{"compound": "orthorhombic GaLa₃Ru", "space_group": "Fmmm", "system": "under +3% shear between [001] and [100]", "method": "vdW-DF", "N(E) within ~0.2 eV of E_F [states/eV per atom]": 0.767}
{"compound": "trigonal CoNb₃Ni₂Si₃", "space_group": "P3m1", "system": "(0001)-plane biaxial strain: -1%", "method": "LAK", "remark": "doubtful: the average over energy may be far from the value at the Fermi level itself, and can even change the other way", "N(E) within ~0.2 eV of E_F [states/eV per atom]": 0.478}
{"compound": "tetragonal Cd₂PbSb₄Si", "space_group": "I4̄2m", "method": "GAM", "N(E) within ~0.2 eV of E_F [states/eV per atom]": 0.250}
{"compound": "MnB", "space_group": "I41/amd", "method": "r2SCAN", "N(E) within ~0.2 eV of E_F [states/eV per atom]": 0.292, "DOS spin polarization near E_F [%]": -3.33, "Hill-averaged shear modulus G_H [GPa]": 199.4, "Young's modulus (Voigt–Reuss–Hill average) [GPa]": 472.4, "single-crystal elastic constant C11 [GPa]": 466.9, "single-crystal elastic constant C12 [GPa]": 144.9}
{"compound": "tetragonal FeGa₃Ir₂", "space_group": "P4/mmm", "system": "with the lattice vectors of FeCo₂Ga₃", "method": "HSE06", "N(E) within ~0.2 eV of E_F [states/eV per atom]": 0.145, "Hill-averaged shear modulus G_H [GPa]": 162.0, "Young's modulus (Voigt–Reuss–Hill average) [GPa]": 423.6, "single-crystal elastic constant C11 [GPa]": 577.8, "single-crystal elastic constant C12 [GPa]": 255.1, "single-crystal elastic constant C13 [GPa]": 265.7}
{"compound": "Ti2AlC MAX phase", "space_group": "P63/mmc", "system": "-2% uniaxial strain along [0001]", "method": "HSE06", "N(E) within ~0.2 eV of E_F [states/eV per atom]": 0.241, "E_strain [meV atom⁻¹]": 5.099, "tension-positive uniaxial stress [GPa]": -6.061}
{"compound": "trigonal Al₂Hf₂Ni₃Pd", "space_group": "P3m1", "method": "PBEsol", "N(E) within ~0.2 eV of E_F [states/eV per atom]": 0.606}
{"compound": "ε-titanium(II) oxide", "system": "(0001)-plane biaxial strain: +0.75%", "method": "GFN1-xTB (tight binding)", "N(E) within ~0.2 eV of E_F [states/eV per atom]": 0.907, "E_strain [meV atom⁻¹]": 1.558, "average of the two in-plane principal stresses (tension taken as positive) [GPa]": 2.682}
{"compound": "rhombohedral CrN₅Nb₃V", "space_group": "R3m", "method": "MS0", "N(E) within ~0.2 eV of E_F [states/eV per atom]": 0.371, "DOS spin polarization near E_F [%]": 8.82, "maximum site-projected spin moment [μ_B]": 2.617}
{"compound": "RuO2", "space_group": "P42/mnm", "system": "+4.5% shear strain between [110] and [001]", "method": "LDA", "N(E) within ~0.2 eV of E_F [states/eV per atom]": 0.611, "E_strain [meV atom⁻¹]": 7.500, "shear stress τ [GPa]": 5.301}
{"compound": "tetragonal calcium disilicide", "method": "LDA", "N(E) within ~0.2 eV of E_F [states/eV per atom]": 0.258}
{"compound": "rhombohedral F₆FeMo", "space_group": "R3̄", "system": "with the lattice vectors of CuMoF₆", "method": "r2SCAN", "N(E) within ~0.2 eV of E_F [states/eV per atom]": 0.740, "DOS spin polarization near E_F [%]": 7.49, "maximum site-projected spin moment [μ_B]": 3.997}